Simulation summary

## Ta2TiSiC4 (P3m1), (11-20) surface, 4.9 Å film
HISS results
calculated band gap: 0.63 eV